Simulation summary

When CuInTiTe3 (space group No. 11) is calculated with r²SCAN+rVV10, the absorptive part of the interband relative permittivity at 3 eV is 14 and the absorptive part of the interband relative permittivity at 5 eV is 8.7.

When BaAuSn2 (space group No. 63) is calculated with r2SCAN, the V_zz(Ba) is -3.11 ×10²¹ V/m², the quadrupole asymmetry parameter for barium is 0.98, the unsigned quadrupole coupling constant (QCC) of Ba is 17.8 MHz and the max. NQR freq. (Ba) is 10.2 MHz.

When Ni12GeSb3 (space group No. 123) is calculated with r2SCAN, the absorptive part of the interband relative permittivity at 3 eV is 9.1 and the absorptive part of the interband relative permittivity at 5 eV is 8.6.

When Pd4Pt (space group R-3m) is calculated with r2SCAN, the volume per atom is 15.0 Å³ per atom.

When Ba5Ca7 (space group No. 25) is calculated with r2SCAN, the number of electrons in occupied 5p states per Ba atom is 6.0 and the band center ε_5p − E_F of occupied Ba states is -14.45 eV.

When Ti5CSb3 (space group P63/mcm) is calculated with r2SCAN, the rigidity modulus is 63.8 GPa, the elastic modulus is 162 GPa, the Poisson's ratio σ is 0.27, the ρ is 6.76 g/cm^3, the hydrostatic bulk modulus is 116 GPa and the universal anisotropy factor A_U is 0.04.

We ran r²SCAN+rVV10 on Cd2CP2O6Cl2·5H2O (space group No. 2) and found that its V_zz(C) is -4.95 ×10²¹ V/m² and its quadrupole asymmetry parameter for carbon is 0.63.

We ran r²SCAN+rVV10 on zinc dicyanamide (space group No. 62) and found that its density-of-states mass m_d* for holes is 15 mₑ, its effective density of states in the valence band at 300 K is 1.4e+21 cm⁻³ and its ΔE(VB1–VB2) is 0.00 eV.